amorphous HfO2 with 6.7 F per nm², reaction F* + HfCl4 → Cl* + HfFCl3, 1.19 nm² cell, gas at 10 Pa / transition-state theory on rev-vdW-DF2//r2SCAN+rVV10 (remark: not checked against measurements; one patch of a glass that a learned potential made; the slab has a lower form) / Arrhenius-form activation energy for release of the gaseous product from the surface at 250 °C: 1.26 eV / log10 of the desorption rate constant of the gaseous product in s⁻¹ at 250 °C: 6.1